- As2 Pd3 Y1 (space group C2/m): r²SCAN maximum ρλ over the transport axes 38.6 ×10⁻¹⁶ Ω m²
- Zr3P (space group P42/n): r²SCAN maximum ρλ over the transport axes 37.9 ×10⁻¹⁶ Ω m²
- Au2 Pd5 Ta1 (space group I4/mmm): r²SCAN maximum ρλ over the transport axes 22.4 ×10⁻¹⁶ Ω m²
- Hf2MnZn (space group P4/mmm): r²SCAN maximum ρλ over the transport axes 20.8 ×10⁻¹⁶ Ω m²
- Bi1 Rh2 Sb1 (space group P2₁/c): r²SCAN maximum ρλ over the transport axes 22.3 ×10⁻¹⁶ Ω m²
- Fe2 Mg1 Pt9 (space group P4/mmm): r²SCAN maximum ρλ over the transport axes 29.5 ×10⁻¹⁶ Ω m²
- Ga3 Rh4 Si1 (space group I4/mmm): r²SCAN maximum ρλ over the transport axes 16.2 ×10⁻¹⁶ Ω m²
- As2 Pd7 Te1 (space group I4/mmm): r²SCAN maximum ρλ over the transport axes 68.9 ×10⁻¹⁶ Ω m²